First-principles data

[r2SCAN+rVV10] Cs3InAs2 (P21/c): formation energy = -0.61 eV/atom
[HSE] KVCl6 (R-3): calculated lowest direct bandgap = 1.94 eV
[G₀W₀@r2SCAN] Cd5Bi2 (R-3m), start: r²SCAN: G0W0 electron lifetime at 2 eV = 10.1 fs, electron λ_inel (2 eV, G₀W₀) = 9.6 nm, inelastic lifetime τ of 2 eV holes in the G0W0 approximation = 7.2 fs, G0W0 hole inelastic mean free path at 2 eV = 7.5 nm, electron λ_inel (5 eV, G₀W₀) = 2.6 nm
[r²SCAN] CaMg3Cu20CdZn15 (R3m): volume = 13.3 Å^3/atom
[HSE06+D3] SnTe2S8O18F6 (P-1): volume = 16.9 Å^3/atom
[HSE] CaAlGeCl7 (P3): calculated lowest direct bandgap = 5.73 eV
[r2SCAN+rVV10] PrNdTe2 (P6_3mc): formation energy = -1.71 eV/atom
[HSE06 with spin-orbit coupling] PbCN2 (R-3m): valley splitting at the valence band maximum (HSE06) = 0.000 meV, Rashba contribution to the spin texture at the conduction band edge (HSE06) = 0.00 %, Rashba contribution to the spin texture at the valence band edge (HSE06) = 0.00 %
[r²SCAN] MgPt3O6 (021) surface (Cmmm): ionisation energy = 5.97 eV
[rev-vdW-DF2] NBrO3 (P2_12_12_1): binding energy Eb between chains = 67 meV/Å
[r2SCAN+D4] SbOF (P212121), (101) surface: surface energy σ = 0.21 J/m2
[G₀W₀@r2SCAN] ZnIn2Ga2As4Te (R3m): n-type Fermi surface complexity factor Nv*K* from G0W0 = 0.8, electron effective mass m* from single-shot GW along the axis of smallest mass = 0.04 m₀, G₀W₀ conduction-band effective mass in the heavy-mass direction = 0.06 m₀, assured Nv*K* for electrons from one-shot GW = 0.8, assured electron density-of-states effective mass (G0W0) = 0.04 m₀